{"compound": "RbKMgH4", "space_group": "No. 107", "system": "at 15 GPa", "method": "r2SCAN+D3(BJ)", "calculated direct gap E_g,dir [eV]": 4.316}
{"compound": "Rb2TiCl6", "space_group": "P-3m1", "method": "PBEsol", "calculated direct gap E_g,dir [eV]": 2.145}